Simulation summary

ScPS4 (P-1) | HSE06 | calculated smallest valence-to-conduction band separation at the same k-point: 2.89 eV
orthorhombic GeTe (Pnma, No. 62) | HSE06 | calculated smallest valence-to-conduction band separation at the same k-point: 0.84 eV | bandgap calculated with spin–orbit coupling (SOC): 0.48 eV; vs experimental value: GeTe (R3m): optical gap 0.5 eV
monoclinic CaC<sub>5</sub>H<sub>2</sub>O<sub>4</sub>N<sub>2</sub>·H<sub>2</sub>O (P2<sub>1</sub>/c, No. 14) | HSE06 | calculated smallest valence-to-conduction band separation at the same k-point: 3.90 eV
rock-salt PbSe (Fm-3m, No. 225) | HSE06 | calculated smallest valence-to-conduction band separation at the same k-point: 0.72 eV; vs experimental value: smallest direct gap 0.29 eV (rocksalt, 300 K, direct)
cubic K<sub>2</sub>O<sub>3</sub>Sn<sub>2</sub> (I2<sub>1</sub>3, No. 199) | HSE06 | calculated smallest valence-to-conduction band separation at the same k-point: 1.79 eV | bandgap calculated with spin–orbit coupling (SOC): 1.65 eV
tetragonal AlLiO<sub>2</sub> (I-42d, No. 122) | HSE06 | calculated smallest valence-to-conduction band separation at the same k-point: 7.15 eV
AlAsO4 (I41md) | HSE06 | calculated smallest valence-to-conduction band separation at the same k-point: 2.90 eV
monoclinic C<sub>6</sub>H<sub>2</sub>N<sub>2</sub>TeBr<sub>2</sub> (P2<sub>1</sub>/c, No. 14) | HSE06 | calculated smallest valence-to-conduction band separation at the same k-point: 2.42 eV